Calculations on SrIn in P63/mmc with HSE06 (remark: doubtful) yield a near-Fermi-level density of states (DOS, window half-width ≈ 0.2 eV) of 0.437 states/eV per atom.